Simulation summary

pair of neutral Sr and Sn atoms in vacuum, lowest electronic state found, relative to the separate atoms by scalar-relativistic CCSD(T) (remark: not checked against measurements) => potential energy of interaction with the atoms 1.5 Å apart 35.95 eV, potential energy of interaction with the atoms 1.6 Å apart 25.23 eV, potential energy of interaction with the atoms 1.8 Å apart 12.60 eV, potential energy of interaction with the atoms 2 Å apart 6.420 eV, potential energy of interaction with the atoms 2.2 Å apart 3.333 eV, potential energy of interaction with the atoms 2.4 Å apart 1.307 eV
pair of neutral He and I atoms in vacuum, lowest electronic state found, relative to the separate atoms by scalar-relativistic LDA (remark: not checked against measurements) => potential energy of interaction with the atoms 2.4 Å apart 0.077 eV, potential energy of interaction with the atoms 2.6 Å apart 0.005 eV, potential energy of interaction with the atoms 2.8 Å apart -0.021 eV, potential energy of interaction with the atoms 3 Å apart -0.027 eV
an isolated pair of neutral Tc and Pt atoms, lowest electronic state found, relative to the separate atoms by scalar-relativistic Hartree-Fock (remark: not checked against measurements) => potential energy of interaction with the atoms 0.4 Å apart 7647.2 eV, potential energy of interaction with the atoms 0.45 Å apart 5314.5 eV, potential energy of interaction with the atoms 0.5 Å apart 3771.4 eV, potential energy of interaction with the atoms 0.6 Å apart 2050.1 eV, potential energy of interaction with the atoms 0.7 Å apart 1185.0 eV, potential energy of interaction with the atoms 0.8 Å apart 695.6 eV
pair of neutral Ti and Tc atoms in vacuum, lowest electronic state found, relative to the separate atoms by scalar-relativistic PBE0 (remark: not checked against measurements) => potential energy of interaction with the atoms 1.2 Å apart 30.22 eV, potential energy of interaction with the atoms 1.3 Å apart 14.92 eV, potential energy of interaction with the atoms 1.4 Å apart 5.848 eV, potential energy of interaction with the atoms 1.5 Å apart 0.799 eV, potential energy of interaction with the atoms 1.6 Å apart -1.705 eV, potential energy of interaction with the atoms 1.8 Å apart -3.124 eV
pair of neutral Cr and I atoms in vacuum, lowest electronic state found, relative to the separate atoms by scalar-relativistic CCSD(T) (remark: not checked against measurements) => potential energy of interaction with the atoms 1 Å apart 175.6 eV, potential energy of interaction with the atoms 1.1 Å apart 115.1 eV, potential energy of interaction with the atoms 1.2 Å apart 75.84 eV, potential energy of interaction with the atoms 1.3 Å apart 49.96 eV, potential energy of interaction with the atoms 1.4 Å apart 33.07 eV, potential energy of interaction with the atoms 1.5 Å apart 21.56 eV
pair of neutral Ag and Ba atoms in vacuum, lowest electronic state found, relative to the separate atoms by scalar-relativistic LDA (remark: not checked against measurements) => potential energy of interaction with the atoms 2.4 Å apart -1.262 eV, potential energy of interaction with the atoms 2.6 Å apart -1.813 eV
an isolated pair of neutral Cl and Pb atoms, lowest electronic state found, relative to the separate atoms by scalar-relativistic ωB97M-V (remark: not checked against measurements) => potential energy of interaction with the atoms 0.3 Å apart 8135.7 eV, potential energy of interaction with the atoms 0.35 Å apart 5497.6 eV, potential energy of interaction with the atoms 0.4 Å apart 3826.7 eV, potential energy of interaction with the atoms 0.45 Å apart 2726.6 eV, potential energy of interaction with the atoms 0.5 Å apart 1991.9 eV, potential energy of interaction with the atoms 0.6 Å apart 1138.2 eV
pair of neutral C and Sb atoms in vacuum, lowest electronic state found, relative to the separate atoms by scalar-relativistic MP2 (remark: not checked against measurements) => potential energy of interaction with the atoms 0.2 Å apart 5878.8 eV, potential energy of interaction with the atoms 0.25 Å apart 3665.1 eV, potential energy of interaction with the atoms 0.3 Å apart 2406.2 eV, potential energy of interaction with the atoms 0.35 Å apart 1662.9 eV, potential energy of interaction with the atoms 0.4 Å apart 1200.0 eV, potential energy of interaction with the atoms 0.45 Å apart 887.0 eV
an isolated pair of neutral Sb and Hg atoms, lowest electronic state found, relative to the separate atoms by scalar-relativistic Hartree-Fock (remark: not checked against measurements) => potential energy of interaction with the atoms 1.5 Å apart 42.64 eV, potential energy of interaction with the atoms 1.6 Å apart 28.59 eV, potential energy of interaction with the atoms 1.8 Å apart 13.23 eV, potential energy of interaction with the atoms 2 Å apart 6.448 eV, potential energy of interaction with the atoms 2.2 Å apart 3.144 eV, potential energy of interaction with the atoms 2.4 Å apart 1.555 eV
pair of neutral Co and Pd atoms in vacuum, lowest electronic state found, relative to the separate atoms by scalar-relativistic MP2 (remark: not checked against measurements) => potential energy of interaction with the atoms 0.3 Å apart 7946.2 eV, potential energy of interaction with the atoms 0.35 Å apart 5338.6 eV, potential energy of interaction with the atoms 0.4 Å apart 3705.3 eV, potential energy of interaction with the atoms 0.45 Å apart 2654.7 eV, potential energy of interaction with the atoms 0.5 Å apart 1952.1 eV, potential energy of interaction with the atoms 0.6 Å apart 1029.6 eV
pair of neutral Li and K atoms in vacuum, lowest electronic state found, relative to the separate atoms by scalar-relativistic LDA (remark: not checked against measurements) => potential energy of interaction with the atoms 0.6 Å apart 115.3 eV, potential energy of interaction with the atoms 0.7 Å apart 77.28 eV, potential energy of interaction with the atoms 0.8 Å apart 53.35 eV, potential energy of interaction with the atoms 0.9 Å apart 36.82 eV, potential energy of interaction with the atoms 1 Å apart 25.15 eV, potential energy of interaction with the atoms 1.1 Å apart 17.07 eV
an isolated pair of neutral Sn and I atoms, lowest electronic state found, relative to the separate atoms by scalar-relativistic LDA (remark: not checked against measurements) => potential energy of interaction with the atoms 1.4 Å apart 56.60 eV, potential energy of interaction with the atoms 1.5 Å apart 37.85 eV, potential energy of interaction with the atoms 1.6 Å apart 24.92 eV, potential energy of interaction with the atoms 1.8 Å apart 9.504 eV, potential energy of interaction with the atoms 2 Å apart 1.915 eV, potential energy of interaction with the atoms 2.2 Å apart -1.686 eV
pair of neutral K and Cr atoms in vacuum, lowest electronic state found, relative to the separate atoms by scalar-relativistic ωB97M-V (remark: not checked against measurements) => potential energy of interaction with the atoms 1.8 Å apart 3.619 eV, potential energy of interaction with the atoms 2 Å apart 1.670 eV, potential energy of interaction with the atoms 2.2 Å apart 0.586 eV, potential energy of interaction with the atoms 2.4 Å apart -0.077 eV, potential energy of interaction with the atoms 2.6 Å apart -0.490 eV, potential energy of interaction with the atoms 2.8 Å apart -0.730 eV
pair of neutral Ta and Ir atoms in vacuum, lowest electronic state found, relative to the separate atoms by scalar-relativistic Hartree-Fock (remark: not checked against measurements; lacks spin-orbit coupling, which matters here) => potential energy of interaction with the atoms 1.1 Å apart 169.1 eV, potential energy of interaction with the atoms 1.2 Å apart 102.7 eV, potential energy of interaction with the atoms 1.3 Å apart 62.47 eV, potential energy of interaction with the atoms 1.4 Å apart 37.49 eV, potential energy of interaction with the atoms 1.5 Å apart 22.01 eV, potential energy of interaction with the atoms 1.6 Å apart 12.57 eV
pair of neutral Ti and Ga atoms in vacuum, lowest electronic state found, relative to the separate atoms by scalar-relativistic Hartree-Fock (remark: not checked against measurements) => potential energy of interaction with the atoms 0.6 Å apart 634.0 eV, potential energy of interaction with the atoms 0.7 Å apart 371.8 eV, potential energy of interaction with the atoms 0.8 Å apart 234.0 eV, potential energy of interaction with the atoms 0.9 Å apart 152.5 eV, potential energy of interaction with the atoms 1 Å apart 100.5 eV, potential energy of interaction with the atoms 1.1 Å apart 66.71 eV
pair of neutral F and Mg atoms in vacuum, lowest electronic state found, relative to the separate atoms by scalar-relativistic CCSD(T) (remark: not checked against measurements) => potential energy of interaction with the atoms 0.1 Å apart 8215.9 eV, potential energy of interaction with the atoms 0.15 Å apart 4261.8 eV, potential energy of interaction with the atoms 0.2 Å apart 2579.2 eV, potential energy of interaction with the atoms 0.25 Å apart 1677.7 eV, potential energy of interaction with the atoms 0.3 Å apart 1124.9 eV, potential energy of interaction with the atoms 0.35 Å apart 771.0 eV